We ran DFT (r2SCAN) on Sr2Mg3In (space group R-3m) and found that its reflectance at 450 nm is 50 %, its reflectance at 550 nm is 69 %, its reflectance at 633 nm is 71 % and its reflectance at 650 nm is 70 %.

When Ru2Y2Si (space group C2/c, No. 15) is calculated with DFT (r2SCAN), the reflectance at 450 nm is 53 %, the reflectance at 550 nm is 53 %, the reflectance at 633 nm is 52 % and the reflectance at 650 nm is 53 %.

We ran DFT (r2SCAN) on ZrTiTa2 (space group F-43m) and found that its reflectance at 450 nm is 44 %, its reflectance at 550 nm is 41 %, its reflectance at 633 nm is 52 % and its reflectance at 650 nm is 55 %.

We ran DFT (r2SCAN) on BiPd3 (space group Pmma, No. 51) and found that its reflectance at 450 nm is 54 %, its reflectance at 550 nm is 60 %, its reflectance at 633 nm is 62 % and its reflectance at 650 nm is 62 %.

When Al5Ga4 (space group Cmmm, No. 65) is calculated with DFT (r2SCAN), the reflectance at 450 nm is 89 %, the reflectance at 550 nm is 88 %, the reflectance at 633 nm is 88 % and the reflectance at 650 nm is 88 %.

When antiperovskite AlPr3C (space group Pm-3m, No. 221) is calculated with DFT (r2SCAN), the reflectance at 450 nm is 51 %, the reflectance at 550 nm is 54 %, the reflectance at 633 nm is 50 % and the reflectance at 650 nm is 49 %.

We ran r2SCAN+rVV10 on bismuth antimonide (space group P2/m, No. 10) and found that its reflectance at 450 nm is 77 %, its reflectance at 550 nm is 74 %, its reflectance at 633 nm is 69 % and its reflectance at 650 nm is 69 %.

When Ga2PtRhCa (space group P4/nmm, No. 129) is calculated with DFT (r2SCAN), the reflectance at 450 nm is 56 %, the reflectance at 550 nm is 64 %, the reflectance at 633 nm is 66 % and the reflectance at 650 nm is 66 %.

When ZnSc2Te4 (space group Fd-3m) is calculated with r2SCAN+rVV10, the reflectance at 450 nm is 30 %, the reflectance at 550 nm is 40 %, the reflectance at 633 nm is 41 % and the reflectance at 650 nm is 41 %.

When RuTi4Zr (space group C2/m, No. 12) is calculated with DFT (r2SCAN), the reflectance at 450 nm is 55 %, the reflectance at 550 nm is 57 %, the reflectance at 633 nm is 57 % and the reflectance at 650 nm is 57 %.

We ran DFT (r2SCAN) on InZn5Sc6 (space group Immm, No. 71) and found that its reflectance at 450 nm is 47 %, its reflectance at 550 nm is 49 %, its reflectance at 633 nm is 53 % and its reflectance at 650 nm is 53 %.

When V5Ru6Pt (space group Immm) is calculated with DFT (r2SCAN), the reflectance at 450 nm is 67 %, the reflectance at 550 nm is 65 %, the reflectance at 633 nm is 65 % and the reflectance at 650 nm is 65 %.